Within r2SCAN, a Zn atom (bonded to 5 O; 2.32 Å from the defect) at interstitial H (charge -1; as a hydroxyl; nearest metals In at 2.2 Å, Zn at 2.3 Å, Zn at 2.3 Å, Zn at 2.5 Å and Zn at 2.8 Å) in amorphous In-Zn oxide (In:Zn = 1:1) (remark: such values missed their lab check; a learned potential made the glass; it may ionize in a larger cell; metals trap two of the electrons, and in HSE06 such forms are almost never as stable as charge +1) is found to have a quadrupole coupling C_Q of ⁶⁷Zn of 16.9 MHz and a field-gradient asymmetry η of 0.62.

A Zn atom (bonded to 4 O; 3.06 Å from the defect) at interstitial H (charge -1; as a hydroxyl; nearest metals Zn at 2.4 Å, Ga at 2.5 Å, Ga at 2.6 Å, Zn at 2.6 Å and Ga at 2.9 Å) in amorphous Ga-Zn oxide (Ga:Zn = 1:1) was studied in r2SCAN (remark: such values missed their lab check; a learned potential made the glass; metals trap two of the electrons), where its quadrupole coupling C_Q of ⁶⁷Zn equals 16.6 MHz and its field-gradient asymmetry η equals 0.76.

A Zn atom (bonded to 6 O at 2.08 to 2.41 Å) in a-In-Zn-O (cation ratio In:Zn = 1:3) (defect-free, quenched sample 5) was studied in LAK on r²SCAN geometries (remark: such values missed their lab check; a learned potential made the glass), where its quadrupole coupling C_Q of ⁶⁷Zn equals 13.2 MHz.

Within r²SCAN with semicore states, a Zn atom (bonded to 4 O at 1.92 to 2.01 Å) in a-In-Zn-O (cation ratio In:Zn = 1:5) (defect-free, quenched sample 3) (remark: such values missed their lab check; a learned potential made the glass; the sign means little, as η is near 1) is found to have a quadrupole coupling C_Q of ⁶⁷Zn of -14.7 MHz.